Computed values

Calculations on the point defect Ag_Si in 4H-SiC (4H polytype, charge +1, spin 1, on the hexagonal site of Si, about C1 symmetry, nucleus: Si with 4 C at 1.85 to 1.89 Å, 1.85 Å from the atom with the most spin) with DFT-HSE06 (remark: the isotropic part lacks core polarization) yield a ²⁹Si A-tensor principal component of least magnitude of 10.6 MHz, an intermediate-magnitude principal value of the ²⁹Si hyperfine tensor of 11.3 MHz and a ²⁹Si principal hyperfine coupling constant of largest magnitude of 11.7 MHz.